DFT results

Task: estimate the r²SCAN-D4/SMD//B3LYP-D4 result for H3PO4-mediated Ta–O bond scission in the Ta2O5 model cluster TaO(OH)2-OTaO(OH)2 in water (3 additional explicit H₂O, etchant at 1 mol L⁻¹, path starting with binding of the new group at the metal center) (remark: this method missed its lab check; the metal has fewer neighbors than in many solids, so may react far more easily than its film; the metal may hold too few waters; ωB97M-V's barriers on metals are below measured ones; forms with a further bridge, which can be much lower, were left out).
Answer: Gibbs energy of activation at 25 °C taken as the largest increase from the reactants or any preceding minimum 61.3 kJ mol⁻¹ and log10(k_Eyring/s⁻¹) per bond at 25 °C with 1 mol/L etchant 2.0

Task: estimate the ωB97M-V/C-PCM//B3LYP-D4 result for HBr-mediated Al–N bond scission in the AlN model cluster Al(OH)2(H2O)-NH2 in water (with 3 additional explicit waters, etchant as a preformed complex at 1 M, direct adduct-free alternative to the lowest pathway located) (remark: this method missed its lab check; the metal has fewer neighbors than in many solids, so may react far more easily than its film; the metal may hold too few waters; ωB97M-V's barriers on metals are below measured ones).
Answer: Gibbs energy of activation at 25 °C taken as the largest increase from the reactants or any preceding minimum 54.5 kJ mol⁻¹